{"compound": "Ga dangling bond (backed by two As and one O) with added SH near the interface of Al2O3 on cation-terminated In0.5Ga0.5As(001)", "system": "depth 0.3 Å in In0.5Ga0.5As from interface 2, between its lower cation-terminated (001) face and Al2O3", "method": "TASK", "remark": "one site in one model; one charge is only metastable; a lower structure may be missing; the passivant also bonds to other atoms; the same calculation in HSE06 missed its lab check", "(0/-1) charge transition level above the VBM of In0.5Ga0.5As [eV]": 1.04, "(-1/-2) charge transition level above the VBM of In0.5Ga0.5As [eV]": 1.36}